Calculated properties

Calculations on a (001)-oriented tetragonal Cs1 Te4 Y1 surface in P4/nbm with r²SCAN+rVV10 yield a surface energy of 0.35 J/m². With HSE06 hybrid DFT, we obtain for SrTeO3 in R-3 a calculated least direct gap of 4.81 eV and a calculated band gap with spin-orbit coupling of 4.77 eV. With HSE06 with spin-orbit coupling where it matters, averaged at 300 K, over all directions, we obtain for monoclinic ordered Ga0.25Al0.75N in Pm a mean hole mass in HSE06 of 1.76 mₑ. With HSE06 hybrid DFT, we obtain for calcium ferrite-type CaAl2O4 a net magnetic moment of 0.00 μB per atom. With Boltzmann equation in r²SCAN, we obtain for tetragonal Lu2 O6 Te1 in P42/mnm a share of the lattice thermal conductivity that is tunnelling between modes at 300 K by the Boltzmann equation in r2SCAN of 2.23 %, a mean width of the phonons, as a share of their frequency, in r2SCAN at 300 K of 1.3 % and a mean lattice thermal conductivity at 300 K by the Boltzmann equation in r2SCAN of 14.07 W/(m K). Calculations on orthorhombic Nb1 W1 in Cmmm with r2SCAN meta-GGA yield a density of 13.72 g/cm³, an energy above competing phases of 18 meV/atom, a cohesive energy of 7.24 eV/atom and a states at Fermi level of 0.60 per eV per atom. Calculations on ZrRh in Cmcm with anisotropic Eliashberg theory in r²SCAN yield a superconducting temperature by anisotropic Eliashberg theory in r2SCAN, with any correction for spin-orbit coupling of 1.7 K. Calculations on åkermanite (Ca2MgSi2O7) with DD-RSH-CAM yield a calculated excess of the least direct gap over the band gap by DD-RSH-CAM of 0.51 eV.